First-principles data

Crystal	Symmetry	Theory	Remark	Mixing enthalpy with respect to I-4 CdIn2Se4 and I-4 CdGa2Se4 [meV atom⁻¹]
tetragonal CdInGaSe4 (cadmium indium gallium selenide)	#82	DFT (r2SCAN)	doubtful: it includes the strain energy of another functional's geometry	0.064